Crystal  Space group  Method  Calculated band gap [eV]
Li4GeCO6  C2, #5  HSE06@PBE  6.34